DFT results

Task: estimate the r2SCAN result for a rhombohedral Mg2ZnN2(11-20) slab (R-3m, No. 166).
Answer: surface energy per unit area 1.1 J/m2

Q: What does r2SCAN give for a tetragonal BaSr7Ga4Nb4O24(001) slab (P-4, No. 81)?
A: The surface energy per unit area is 1.2 J/m2.

Q: What does r2SCAN give for a tetragonal ScZrNi4B4C2(110) slab (P4mm, No. 99) (nonmagnetic calculation)?
A: The surface energy per unit area is 2.0 J/m2.

Task: estimate the r2SCAN result for a cubic LiZr3TaN6(110) slab (Ia-3, No. 206).
Answer: surface energy per unit area 1.0 J/m2